crystal & space group & functional & maximum integrated spin magnetization within an atomic sphere [μB] & mean spin splitting ⟨ΔE$_s$⟩ of the filled bands (topmost 1 eV) [eV] & mean spin-splitting energy over the first 1 eV of the unoccupied bands [eV] \\
\hline
NiO$_6$RhRu & #163 & r2SCAN+U & 1.66 & 0.012 & 0.004 \\